DFT results

thallium vanadium oxide (TlV₄O₈) (Cm, no. 8)
functional: r2SCAN+U
average volume per atom: 11.4 Å3/atom